## HfZr$_2$Cr$_2$N$_5$ [C2/m], neutral V$_\text{Zr}$ defect, 30-atom cell
PBEsol+DMFT results
largest persistent d-electron local moment in the paramagnet: 2.670 μB
maximum instantaneous local moment of a d shell: 2.994 μB